Formula; Space group; System; Theory; Theoretical widest gap near the Fermi level [eV]; Theoretical gap between filled and empty levels [eV]; experiment
rubidium sodium indium fluoride Rb₂NaInF₆; No. 225; -; WC; 5.448; 5.448; -
silica (SiO₂); No. 58; -; hybrid DFT (HSE06); 7.381; 7.381; SiO2 (phase not stated): band gap 9.0 eV (indirect)
indium nitride (InN); -; As_{In}, 1 in every 24 substituted; hybrid DFT (HSE06); 0.481; 0.000; undoped InN (wurtzite, P63mc): band gap 0.7 eV (298 K, approximate)
ordered In₀.₂Al₀.₈As₀.₄Sb₀.₆; No. 8; neutral Va_{Al} (site 4 of 4), 30-atom supercell; hybrid DFT (HSE06); 1.252; 0.000; -